Calculated properties

r²SCAN on HSE06 geometries predicts that Au at the Si position in 3C-carborundum (3C polytype, charge -1, spin 1, about C3v symmetry, nucleus: C with 4 Si at 1.87 to 1.89 Å, 4.82 Å from the atom with the most spin, mean of 3 alike) (remark: the ground state is unsure; in a test radical the isotropic part was over 25% off the all-electron value) has an A<sub>iso</sub>(¹³C) of 3.48 MHz and a dipolar ¹³C hyperfine coupling constant T (A∥ = a<sub>iso</sub> + 2T) of 1.16 MHz.